DFT results

ordered AlP0.4As0.6(11-20) (R3m), 8.0 Å thick by HSEsol -> ionisation energy 6.00 eV
LiInAsCl (R3m), (11-20) surface, 8.4 Å film by SCAN -> ionisation energy 5.40 eV